Calculations on Cu2O (Pn-3m) (+0.75% uniaxial strain along [111]) with GGA-PBEsol yield a lowest optical phonon at the zone centre (negative if imaginary) of 67.40 cm⁻¹. With PET-MAD-S 1.6+D3(BJ) (machine-learned potential), we obtain for rhombohedral Ga₇AlAs₇P (R3m, #160) a lowest optical phonon at the zone centre (negative if imaginary) of 31.60 cm⁻¹. Calculations on tetragonal aluminium monoxycarbide (I-42d, #122) (-2% axial strain in the [100] direction) with GGA-PBEsol yield a lowest optical phonon at the zone centre (negative if imaginary) of 261.0 cm⁻¹, a mean lattice thermal conductivity at 300 K of 44.21 W/(m K), a lattice thermal conductivity across the c axis at 300 K of 42.25 W/(m K), a lattice thermal conductivity along the c axis at 300 K of 48.12 W/(m K) and a mean lattice thermal conductivity at 300 K with a single isotope of each element of 44.27 W/(m K). With GGA-PBEsol, we obtain for RbFeSe2 (I-4m2) (remark: not the ground state) a lowest optical phonon at the zone centre (negative if imaginary) of 81.14 cm⁻¹. Calculations on cubic PtAg₃ (Pm-3m, #221) with r²SCAN yield a lowest optical phonon at the zone centre (negative if imaginary) of 110.7 cm⁻¹. Calculations on tetragonal FePd₂Cu (P4/mmm, #123) with MACE-MPA-0 (machine-learned potential) yield a lowest optical phonon at the zone centre (negative if imaginary) of 103.0 cm⁻¹. Calculations on Ni2B (I4/mcm) (+1.2% uniaxial strain along [001]) with HSE yield a lowest optical phonon at the zone centre (negative if imaginary) of 121.4 cm⁻¹. Calculations on Ca3YLu2Ni6 (Cmmm) (on the lattice of Ca3YLu2Rh6) with r²SCAN yield a lowest optical phonon at the zone centre (negative if imaginary) of 60.54 cm⁻¹.